amorphous SiO2 surface bearing 4.1 OH groups per nm², reaction O-H* + HfCl4 → O-HfCl3* + HCl at a full inhibitor layer of (3-aminopropyl)triethoxysilane (bound by APTES + H* → SiC7H18NO2* + C2H6O; 1.4 per nm²), surface cell area 1.45 nm² / ωB97M-V//r2SCAN+rVV10 (remark: not checked against measurements; from a constrained structure, not a true saddle; one patch of a glass that a learned potential made; the products lie above the transition state; the slab has a lower form) / transition-state energy (relative to the separated reactants): -0.89 eV / shift of the transition-state energy by the inhibitor (inhibited less uninhibited surface, each at its best site): -0.17 eV
a-Si3N4 slab terminated by NH2 (4.3 nm⁻²) and NH (4.3 nm⁻²), reaction N-H* + MoCl5 → N-MoCl4* + HCl at a full inhibitor layer of pinacolborane (bound by HBpin + H* → BC6H12O2* + H2; 1.7 per nm²), surface cell area 1.16 nm² / optB88-vdW//r2SCAN+rVV10 (remark: not checked against measurements; its edge-sharing tetrahedra may be unusually reactive; one patch of a glass that a learned potential made; the slab has a lower form) / transition-state energy (relative to the separated reactants): -0.09 eV / activation barrier (from the adsorbed state): 1.01 eV / shift of the transition-state energy by the inhibitor (inhibited less uninhibited surface, each at its best site): 0.93 eV
bare Ru(0001), reaction HfCl4 → HfCl3* + Cl* at a full inhibitor layer of (dimethylamino)trimethylsilane (bound by SiMe3(NMe2) → SiC5H14N* + ½ H2; 1.9 per nm²), less one molecule per cell,, 1.57 nm² cell / optB88-vdW//r2SCAN+rVV10 (remark: not checked against measurements) / transition-state energy (relative to the separated reactants): -2.15 eV / activation barrier (from the adsorbed state): 0.57 eV / shift of the transition-state energy by the inhibitor (inhibited less uninhibited surface, each at its best site): 0.10 eV / reaction energy (from the separated reactants to the adsorbed products): -2.42 eV
amorphous Al2O3 surface bearing 7.2 OH groups per nm², reaction O-[C3H9Si]* + Hf(NMe2)4 → O-Hf(NMe2)3* + [C3H9Si]NMe2 (Hf(NMe2)4 = tetrakis(dimethylamido)hafnium) at a full inhibitor layer of (dimethylamino)trimethylsilane (bound by SiMe3(NMe2) + H* → SiC3H9* + C2H7N; 2.7 per nm²), surface cell area 1.11 nm² / rev-vdW-DF2//r2SCAN+rVV10 (remark: not checked against measurements; from a constrained structure, not a true saddle; one patch of a glass that a learned potential made; the slab has a lower form; the true top may be higher) / transition-state energy (relative to the separated reactants): 1.63 eV / activation barrier (from the adsorbed state): 2.32 eV